HSE06 on r2SCAN geometries gives an O atom (bonded to 1 Ga and 3 Zn; to 1 Ga and 2 Zn without the defect; 3.77 Å from the defect) at an O vacancy (charge +2; the missing O was bonded to 2 Ga and 1 Zn; nearest metals Ga at 3.0 Å, Zn at 3.0 Å, Ga at 3.0 Å, Ga at 3.0 Å and Ga at 3.7 Å) in amorphous gallium-zinc oxide (1:1 Ga:Zn) (remark: such values missed their lab check; a learned potential made the glass; includes a lasting rearrangement of the glass) a nuclear quadrupole coupling constant C_Q of ¹⁷O of -3.69 MHz.
LAK on r2SCAN geometries predicts that an O atom (bonded to 1 In and 3 Zn; 2.70 Å from the defect) at an O vacancy holding one H (charge +1; as H on metal; the missing O was bonded to 1 In and 3 Zn; nearest metals Zn at 2.0 Å, In at 2.2 Å, Zn at 2.3 Å, In at 3.0 Å and Zn at 3.1 Å) in amorphous indium-zinc oxide (1:1 In:Zn) (remark: such values missed their lab check; a learned potential made the glass; includes a lasting rearrangement of the glass; the sign means little, as η is near 1) has a nuclear quadrupole coupling constant C_Q of ¹⁷O of -2.48 MHz.
DFT (r2SCAN) predicts that an O atom (bonded to 1 Ga and 2 Zn; 3.77 Å from the defect) at an O vacancy holding one H (charge -1; as H on metal; the missing O was bonded to 1 In, 1 Ga and 2 Zn; nearest metals In at 1.7 Å, Zn at 2.1 Å, Zn at 2.2 Å, Ga at 2.6 Å and Ga at 3.5 Å) in amorphous indium gallium zinc oxide with an atomic ratio of In:Ga:Zn = 1:1:2 (remark: such values missed their lab check; a learned potential made the glass; metals trap two of the electrons, and in HSE06 such forms are almost never as stable as charge +1) has a nuclear quadrupole coupling constant C_Q of ¹⁷O of 3.68 MHz and a quadrupolar asymmetry of 0.84.
HSE06 on r2SCAN geometries gives an O atom (bonded to 2 In and 1 Ga; to 3 In and 1 Ga without the defect; 3.73 Å from the defect) at interstitial H (charge -1; as a hydroxyl; nearest metals Zn at 2.5 Å, In at 2.5 Å, Zn at 2.5 Å, In at 2.6 Å and Zn at 2.6 Å) in a-InGaZnO4 (cooling rate 3 K/ps) (remark: such values missed their lab check; a learned potential made the glass; it may ionize in a larger cell; metals trap two of the electrons, and in HSE06 such forms are almost never as stable as charge +1; includes a lasting rearrangement of the glass) a nuclear quadrupole coupling constant C_Q of ¹⁷O of 4.09 MHz.
r2SCAN with semicore states gives an O atom (bonded to 1 In, 1 Ga and 1 Zn at 1.79 to 2.06 Å) in amorphous indium gallium zinc oxide with an atomic ratio of In:Ga:Zn = 3:2:1 (quenched, defect-free, sample ID 7) (remark: such values missed their lab check; a learned potential made the glass) a nuclear quadrupole coupling constant C_Q of ¹⁷O of 5.00 MHz.
HSE06 on r2SCAN geometries gives an O atom (bonded to 3 In and 1 Ga; 2.75 Å from the defect) at an O vacancy holding one H (charge -1; as H on metal; the missing O was bonded to 1 In and 2 Ga; nearest metals In at 1.5 Å, Ga at 2.1 Å, Ga at 2.1 Å, In at 3.2 Å and Ga at 3.4 Å) in amorphous indium-gallium oxide (2:1 In:Ga) (remark: such values missed their lab check; a learned potential made the glass; the structure isn't a minimum in HSE06; it may ionize in a larger cell; metals trap two of the electrons, and in HSE06 such forms are almost never as stable as charge +1) a nuclear quadrupole coupling constant C_Q of ¹⁷O of 5.16 MHz.
r2SCAN with semicore states predicts that an O atom (bonded to 2 In and 2 Ga at 1.87 to 2.26 Å) in amorphous indium gallium zinc oxide with an atomic ratio of In:Ga:Zn = 4:1:1 (quenched, defect-free, sample ID 5) (remark: such values missed their lab check; a learned potential made the glass; the sign means little, as η is near 1) has a nuclear quadrupole coupling constant C_Q of ¹⁷O of -0.93 MHz.
HSE06 on r2SCAN geometries predicts that an O atom (bonded to 1 Ga and 3 Zn; 2.65 Å from the defect) at an O vacancy holding one H (charge +1; as H on metal; the missing O was bonded to 2 Ga and 1 Zn; nearest metals Ga at 1.9 Å, Ga at 2.0 Å, Zn at 2.6 Å, Zn at 3.0 Å and Zn at 3.4 Å) in amorphous gallium-zinc oxide (1:5 Ga:Zn) (remark: such values missed their lab check; a learned potential made the glass) has a nuclear quadrupole coupling constant C_Q of ¹⁷O of -1.55 MHz.
HSE06 on r2SCAN geometries gives an O atom (bonded to 1 Ga and 2 Zn; 1.49 Å from the defect) at interstitial H (charge -1; as a hydroxyl; nearest metals Zn at 2.5 Å, Zn at 2.6 Å, Zn at 2.6 Å, Ga at 2.7 Å and In at 2.7 Å) in amorphous In-Ga-Zn oxide (In:Ga:Zn = 2:1:3) (remark: such values missed their lab check; a learned potential made the glass; it may ionize in a larger cell; metals trap two of the electrons, and in HSE06 such forms are almost never as stable as charge +1; the sign means little, as η is near 1) a nuclear quadrupole coupling constant C_Q of ¹⁷O of 3.29 MHz.
HSE06 on r2SCAN geometries gives an O atom (bonded to 2 In and 1 Ga; 3.56 Å from the defect) at an O vacancy (charge +2; the missing O was bonded to 2 In and 1 Ga; nearest metals In at 2.1 Å, Ga at 2.2 Å, In at 2.5 Å, In at 2.9 Å and In at 3.1 Å) in amorphous indium-gallium oxide (1:2 In:Ga) (remark: such values missed their lab check; a learned potential made the glass; includes a lasting rearrangement of the glass) a nuclear quadrupole coupling constant C_Q of ¹⁷O of 5.70 MHz.
HSE06 on r2SCAN geometries gives an O atom (of a hydroxyl; neighbours In at 2.12 Å (which has 6 O), In at 2.17 Å (5 O); H at 0.970 Å; 0.97 Å from the defect) at interstitial H (charge -1; as a hydroxyl; nearest metals In at 2.6 Å, In at 2.6 Å, Zn at 2.8 Å, In at 2.9 Å and Zn at 3.1 Å) in amorphous indium gallium zinc oxide with an atomic ratio of In:Ga:Zn = 2:1:2 (remark: such values missed their lab check; a learned potential made the glass; it may ionize in a larger cell; metals trap two of the electrons, and in HSE06 such forms are almost never as stable as charge +1) a nuclear quadrupole coupling constant C_Q of ¹⁷O of -6.52 MHz and a quadrupolar asymmetry of 0.70.
LAK on r2SCAN geometries predicts that an O atom (bonded to 2 In and 1 Ga at 1.83 to 2.08 Å) in amorphous indium gallium zinc oxide with an atomic ratio of In:Ga:Zn = 3:1:1 (quenched, defect-free, sample ID 5) (remark: such values missed their lab check; a learned potential made the glass) has a nuclear quadrupole coupling constant C_Q of ¹⁷O of 4.84 MHz.
r2SCAN with semicore states gives an O atom (bonded to 1 In and 2 Ga at 1.81 to 2.14 Å) in amorphous indium-gallium oxide (1:1 In:Ga) (quenched, defect-free, sample ID 6) (remark: such values missed their lab check; a learned potential made the glass; the sign means little, as η is near 1) a nuclear quadrupole coupling constant C_Q of ¹⁷O of 4.60 MHz.
HSE06 on r2SCAN geometries gives an O atom (bonded to 2 In and 1 Zn; 3.31 Å from the defect) at an O vacancy holding one H (charge -1; as H on metal; the missing O was bonded to 4 In; nearest metals In at 1.7 Å, In at 2.4 Å, In at 2.4 Å, In at 2.8 Å and Zn at 3.4 Å) in amorphous In-Zn oxide (In:Zn = 5:1) (remark: such values missed their lab check; a learned potential made the glass; metals trap two of the electrons, and in HSE06 such forms are almost never as stable as charge +1) a nuclear quadrupole coupling constant C_Q of ¹⁷O of 4.46 MHz.
HSE06 on r2SCAN geometries predicts that an O atom (bonded to 1 Ga and 2 Zn; 2.97 Å from the defect) at an O vacancy (charge 0; the missing O was bonded to 2 Ga and 2 Zn; nearest metals Ga at 1.3 Å, Zn at 1.8 Å, Zn at 2.0 Å, Ga at 2.4 Å and Ga at 3.2 Å) in amorphous indium gallium zinc oxide with an atomic ratio of In:Ga:Zn = 1:2:1 (remark: such values missed their lab check; a learned potential made the glass; includes a lasting rearrangement of the glass) has a nuclear quadrupole coupling constant C_Q of ¹⁷O of 4.81 MHz.
HSE06 on r2SCAN geometries gives an O atom (bonded to 4 Zn; 3.03 Å from the defect) at two interstitial H from a split H2 (charge 0; as one H on metal and a hydroxyl; the metals nearest to either H are Zn at 1.6 Å, Zn at 2.4 Å, Zn at 2.4 Å, Zn at 2.5 Å and In at 2.6 Å) in amorphous In-Zn oxide (In:Zn = 1:2) (remark: such values missed their lab check; a learned potential made the glass) a nuclear quadrupole coupling constant C_Q of ¹⁷O of 2.27 MHz.
r2SCAN with semicore states predicts that an O atom (bonded to 4 In at 2.07 to 2.34 Å) in amorphous In-Ga-Zn oxide (In:Ga:Zn = 5:1:3) (defect-free, quenched sample 5) (remark: such values missed their lab check; a learned potential made the glass) has a nuclear quadrupole coupling constant C_Q of ¹⁷O of 3.70 MHz.
DFT (r2SCAN) predicts that an O atom (of a hydroxyl; neighbours In at 2.19 Å (which has 6 O), In at 2.26 Å (7 O), In at 2.26 Å (5 O); H at 0.977 Å; 0.98 Å from the defect) at interstitial H (charge -1; as a hydroxyl; nearest metals In at 2.4 Å, Ga at 2.6 Å, In at 2.6 Å, In at 2.7 Å and In at 2.8 Å) in amorphous indium-gallium oxide (3:1 In:Ga) (remark: such values missed their lab check; a learned potential made the glass; it may ionize in a larger cell; metals trap two of the electrons, and in HSE06 such forms are almost never as stable as charge +1) has a nuclear quadrupole coupling constant C_Q of ¹⁷O of -5.15 MHz and a quadrupolar asymmetry of 0.69.
LAK on r2SCAN geometries gives an O atom (bonded to 1 In and 2 Ga at 1.85 to 2.08 Å) in amorphous indium gallium zinc oxide with an atomic ratio of In:Ga:Zn = 2:3:1 (quenched, defect-free, sample ID 3) (remark: such values missed their lab check; a learned potential made the glass) a nuclear quadrupole coupling constant C_Q of ¹⁷O of 4.35 MHz.
HSE06 on r2SCAN geometries predicts that an O atom (bonded to 1 In, 1 Ga and 1 Zn; 3.34 Å from the defect) at an O vacancy holding one H (charge -1; as H on metal; the missing O was bonded to 1 Ga and 3 Zn; nearest metals Ga at 1.8 Å, Zn at 2.0 Å, Zn at 2.0 Å, Zn at 2.6 Å and In at 3.3 Å) in amorphous indium gallium zinc oxide with an atomic ratio of In:Ga:Zn = 1:3:6 (remark: such values missed their lab check; a learned potential made the glass; it may ionize in a larger cell; metals trap two of the electrons, and in HSE06 such forms are almost never as stable as charge +1) has a nuclear quadrupole coupling constant C_Q of ¹⁷O of 4.29 MHz.
LAK on r2SCAN geometries gives an O atom (bonded to 1 In and 2 Ga; 2.61 Å from the defect) at interstitial H (charge -1; as H on metal; nearest metals Zn at 1.7 Å, In at 1.8 Å, Ga at 2.8 Å, Ga at 2.9 Å and Ga at 3.4 Å) in amorphous indium gallium zinc oxide with an atomic ratio of In:Ga:Zn = 1:4:1 (remark: such values missed their lab check; a learned potential made the glass; usually not the lowest form at this charge) a nuclear quadrupole coupling constant C_Q of ¹⁷O of 4.29 MHz.
HSE06 on r2SCAN geometries predicts that an O atom (bonded to 3 Ga; 3.16 Å from the defect) at an O vacancy with one H 3.6 Å away (charge -1; as H on metal; the missing O was bonded to 3 In and 1 Ga; the metals nearest to the vacant site are Zn at 1.5 Å, Ga at 1.6 Å, In at 2.5 Å, Zn at 2.8 Å and Zn at 3.5 Å) in amorphous indium gallium zinc oxide with an atomic ratio of In:Ga:Zn = 3:1:2 (remark: such values missed their lab check; a learned potential made the glass; it may ionize in a larger cell; metals trap two of the electrons, and in HSE06 such forms are almost never as stable as charge +1) has a nuclear quadrupole coupling constant C_Q of ¹⁷O of 5.48 MHz.
LAK on r2SCAN geometries predicts that an O atom (bonded to 2 In, 1 Ga and 1 Zn; 3.59 Å from the defect) at an O vacancy (charge 0; the missing O was bonded to 2 In and 1 Ga; nearest metals Ga at 1.5 Å, In at 1.6 Å, In at 2.3 Å, In at 3.2 Å and In at 3.5 Å) in amorphous In-Ga-Zn oxide (In:Ga:Zn = 10:1:1) (remark: such values missed their lab check; a learned potential made the glass) has a nuclear quadrupole coupling constant C_Q of ¹⁷O of 3.39 MHz.
LAK on r2SCAN geometries predicts that an O atom (bonded to 2 In and 2 Zn; 2.93 Å from the defect) at an O vacancy holding one H (charge +1; as H on metal; the missing O was bonded to 4 Zn; nearest metals Zn at 1.9 Å, Zn at 2.0 Å, Zn at 2.0 Å, Zn at 2.6 Å and In at 3.0 Å) in amorphous indium-zinc oxide (1:5 In:Zn) (remark: such values missed their lab check; a learned potential made the glass; the sign means little, as η is near 1) has a nuclear quadrupole coupling constant C_Q of ¹⁷O of 2.54 MHz.
LAK on r2SCAN geometries predicts that an O atom (bonded to 2 In and 2 Zn; 2.86 Å from the defect) at an O vacancy holding one H (charge -1; as H on metal; the missing O was bonded to 2 In and 1 Zn; nearest metals In at 1.4 Å, In at 2.0 Å, Zn at 3.1 Å, Zn at 3.2 Å and In at 3.7 Å) in amorphous indium-zinc oxide (2:1 In:Zn) (remark: such values missed their lab check; a learned potential made the glass; metals trap two of the electrons, and in HSE06 such forms are almost never as stable as charge +1; includes a lasting rearrangement of the glass) has a nuclear quadrupole coupling constant C_Q of ¹⁷O of 2.36 MHz.
DFT (r2SCAN) gives an O atom (of a hydroxyl; neighbours Zn at 2.01 Å (which has 4 O), In at 2.21 Å (6 O), In at 2.22 Å (6 O); H at 0.984 Å; 0.98 Å from the defect) at interstitial H (charge +1; as a hydroxyl; nearest metals Zn at 2.4 Å, Ga at 2.5 Å, In at 2.7 Å, In at 2.7 Å and In at 3.0 Å) in amorphous indium gallium zinc oxide with an atomic ratio of In:Ga:Zn = 5:1:6 (remark: such values missed their lab check; a learned potential made the glass; includes a lasting rearrangement of the glass) a nuclear quadrupole coupling constant C_Q of ¹⁷O of -5.21 MHz and a quadrupolar asymmetry of 0.11.
r2SCAN with semicore states gives an O atom (bonded to 2 Ga and 1 Zn at 1.82 to 1.91 Å) in amorphous gallium-zinc oxide (5:1 Ga:Zn) (quenched, defect-free, sample ID 5) (remark: such values missed their lab check; a learned potential made the glass) a nuclear quadrupole coupling constant C_Q of ¹⁷O of 5.41 MHz.
HSE06 on r2SCAN geometries predicts that an O atom (bonded to 1 In and 2 Ga; 3.24 Å from the defect) at an O vacancy holding two H (charge 0; as two H on metals; the missing O was bonded to 1 In and 2 Ga; nearest metals Ga at 2.0 Å, In at 2.0 Å, Ga at 2.4 Å, Ga at 3.0 Å and Ga at 3.2 Å) in amorphous indium-gallium oxide (1:5 In:Ga) (remark: such values missed their lab check; a learned potential made the glass) has a nuclear quadrupole coupling constant C_Q of ¹⁷O of 6.31 MHz.
DFT (r2SCAN) predicts that an O atom (bonded to 1 In, 1 Ga and 1 Zn; 2.35 Å from the defect) at an O vacancy holding one H (charge -1; as H on metal; the missing O was bonded to 2 Ga and 1 Zn; nearest metals Ga at 1.6 Å, Zn at 1.7 Å, Ga at 1.9 Å, Ga at 2.9 Å and Zn at 3.4 Å) in amorphous indium gallium zinc oxide with an atomic ratio of In:Ga:Zn = 1:3:2 (remark: such values missed their lab check; a learned potential made the glass; it may ionize in a larger cell; metals trap two of the electrons, and in HSE06 such forms are almost never as stable as charge +1) has a nuclear quadrupole coupling constant C_Q of ¹⁷O of 5.34 MHz and a quadrupolar asymmetry of 0.28.
DFT (r2SCAN) gives an O atom (bonded to 1 In and 3 Zn; 3.05 Å from the defect) at an O vacancy (charge +2; the missing O was bonded to 1 In and 3 Zn; nearest metals Zn at 2.2 Å, Zn at 2.4 Å, Zn at 2.4 Å, In at 2.6 Å and Zn at 3.1 Å) in amorphous indium-zinc oxide (1:3 In:Zn) (remark: such values missed their lab check; a learned potential made the glass) a nuclear quadrupole coupling constant C_Q of ¹⁷O of 3.00 MHz and a quadrupolar asymmetry of 0.88.
HSE06 on r2SCAN geometries gives an O atom (bonded to 3 Ga; 2.96 Å from the defect) at interstitial H (charge -1; as a hydroxyl; nearest metals Ga at 2.4 Å, Zn at 2.5 Å, Zn at 2.7 Å, Ga at 3.2 Å and Ga at 3.2 Å) in amorphous gallium-zinc oxide (2:1 Ga:Zn) (remark: such values missed their lab check; a learned potential made the glass; metals trap two of the electrons) a nuclear quadrupole coupling constant C_Q of ¹⁷O of 5.72 MHz.